| crystal | case | method | remark | ⁷¹Ga C_Q [MHz] |
|---|---|---|---|---|
| amorphous Ga2O3 | Ga atom (bonded to 4 O; 2.49 Å from the defect) at an O vacancy (charge +2; the missing O was bonded to 3 Ga; nearest metals Ga at 1.8 Å, Ga at 2.5 Å, Ga at 2.5 Å, Ga at 2.5 Å and Ga at 3.1 Å) | LAK on r2SCAN geometries | such values missed their lab check; a learned potential made the glass; includes a lasting rearrangement of the glass | -13.7 |